DFT results

rhodium antimonide RhSb, slab model of the (001) surface, about 10 Å thick, with Bi for the outermost Sb
functional: DFT (PBEsol)
work function φ: 4.27 eV

Rh3Si [I4/mcm], (101) surface, 4.3 Å film
functional: hybrid DFT (HSE06)
work function φ: 4.86 eV